Calculated properties

crystal & space group & functional & ρ_ph(300 K) along the best-conducting direction (r2SCAN, SOC-corrected where applicable) [μΩ cm] \\
\hline
potassium niobium oxide (KNb₇O₉) & P4/mmm & r2SCAN & 36.98 \\